DFT results

## Al1 B2 Co1 O6 (R-3), temperature: 300, grain: 20, mass of: Al, mass: 69.7
Boltzmann equation in r²SCAN+U, with Al's mass set to 69.7 results
mean lattice thermal conductivity in grains of 20 nm at 300 K by the Boltzmann equation in r2SCAN+U, with one element's mass changed: 9.33 W/(m K)